{"formula": "Ga4P2AsSb", "sg": "#111", "case": "on the lattice of In4P2AsSb", "xc": "DFT-LDA", "computed band gap [eV]": 0.00}
{"formula": "HgCuSe2", "sg": "#156", "xc": "HSE", "volume [Å³/atom]": 24.5}
{"formula": "KAsTe2", "sg": "#160", "xc": "DFT-LDA", "volume [Å³/atom]": 30.0}
{"formula": "ZrNb2Si2C5", "sg": "#160", "xc": "r²SCAN+SOC", "volume [Å³/atom]": 13.1}
{"formula": "PbCd2ZnSe4", "sg": "Pm", "case": "+1.2% biaxial strain in the (001) plane", "xc": "HSE", "longest distance from Zn to its first shell of neighbours [Å]": 2.594, "strain normal to the (001) plane [%]": -0.841}
{"formula": "SrPdMnGe2", "sg": "#22", "xc": "r²SCAN", "computed band gap [eV]": 0.00}
{"formula": "ordered HgSe0.75Te0.25", "sg": "#25", "xc": "r²SCAN", "lowest optical phonon at the zone centre (negative if imaginary) [cm⁻¹]": 12.76}
{"formula": "LaPd2Al", "sg": "#166", "xc": "PET-OMat-S (machine-learned potential)", "elastic constant C44 [GPa]": 22.90, "Poisson's ratio (Hill average)": 0.350, "longitudinal speed of sound in a polycrystal [km/s]": 3.967, "transverse speed of sound in a polycrystal [km/s]": 1.907, "elastic Debye temperature [K]": 231.1}
{"formula": "TiOs2Pb", "sg": "Fm-3m", "xc": "r²SCAN", "remark": "without LO-TO splitting", "highest zone-center phonon [cm-1]": 197}
{"formula": "MgPbSn2Te4", "sg": "#10", "case": "+4.5% biaxial strain in the (001) plane, other dimensions held", "xc": "PET-MAD-S 1.6 (machine-learned potential)", "energy relative to the unstrained cell [meV/atom]": 33.64, "mean in-plane stress, positive in tension [GPa]": 3.456}
{"formula": "Ag2CaPbBr6", "sg": "#146", "xc": "r²SCAN", "mean electronic relative permittivity": 4.132, "long-wavelength refractive index (mean over directions)": 2.033}
{"formula": "Zr2CS", "sg": "R3m", "xc": "OFR2", "formation energy [eV/atom]": -1.53}